With PET-OMat-S (machine-learned potential), we obtain for orthorhombic TaW2O8 (space group Amm2) (remark: without LO-TO splitting) a highest optical phonon frequency at Γ of 873 cm⁻¹.

Calculations on tetragonal Sr2HfNbO6 (space group P4/mmm) with DFT (LDA) yield a length of lattice vector a of 5.695 angstrom, a unit cell dimension c of 4.025 angstrom, a crystal density of 6.902 g/cc, a ⟨dNN⟩ of 2.168 angstrom, a min. Sr–1NN distance of 2.847 angstrom and a maximum distance from Sr to its first-shell neighbors of 2.848 angstrom.